(101)-oriented tetragonal Ti4CoPd surface [#123], 11.4 Å film by WC (remark: doubtful: it includes the strain energy of another functional's geometry) → surface energy 2.4 J/m2